Ta4Nb3C7 (space group R-3m) was studied in PET-MAD-S 1.6 (machine-learned potential), where its VRH shear modulus G equals 131.7 GPa, its polycrystalline Young's modulus (Hill) equals 332.6 GPa, its C11 equals 402.5 GPa, its C12 equals 121.0 GPa, its C13 equals 177.7 GPa and its C33 equals 343.8 GPa.

Within GGA-PBE, Si2GeSn (space group Cm) (-0.5% biaxial strain in the (001) plane) is found to have a mean atomic volume of 25.0 A^3/atom.

Within PBE+SOC, SnAl2 (space group Immm) (+1.6% biaxial strain in the (010) plane) is found to have an average DOS within approximately ±0.2 eV of the Fermi level of 0.463 states/eV per atom and an average v_F of 13.74 10⁵ m/s.

Within GGA-PBE, BaPbTi2O6 (space group Imm2) is found to have a maximum first-shell bond length around titanium of 2.016 Å.